| Crystal | Space group | Theory | λ at the reflectance dip [nm] | dip reflectance [%] |
|---|---|---|---|---|
| MgAl3Ge3 | R-3 | r2SCAN | 720 | 33 |
| Y2PdAg | P21/m | r2SCAN | 400 | 33 |
| La6In5Al | Immm | r2SCAN | 630 | 56 |
| Zr3NbRu4 | Pmmm | r2SCAN | 430 | 52 |
| Ca2LaAg2Al7 | R-3m | r2SCAN | 440 | 55 |
| Y3Cu2In4 | C2/m | r2SCAN | 460 | 44 |
| NiZnGa | Pmmm | r2SCAN | 510 | 34 |
| Ru2MnGa | P4/mmm | r2SCAN | 510 | 49 |
| RhSi2 | Cmce | r2SCAN | 470 | 35 |
| LaAgBi2 | P4/nmm | r2SCAN+rVV10 | 720 | 47 |
| Y3Zn2In4 | C2/m | r2SCAN | 600 | 49 |
| CaRuIr2Ga4 | R-3m | r2SCAN | 560 | 48 |
| Ca2AuZnN | P21/m | r2SCAN | 400 | 30 |
| PtAu2Ga6 | Immm | r2SCAN | 520 | 50 |
| Hf3CuC | Cmcm | r2SCAN | 420 | 32 |
| V2AuGa | P4/mmm | r2SCAN | 670 | 45 |